With LDA, we obtain for VPtTe4 (space group P-3m1) a formation enthalpy of -0.3 eV per atom.
With HSE06, we obtain for CsRbNaP (space group P63mc) a formation enthalpy of -0.2 eV per atom.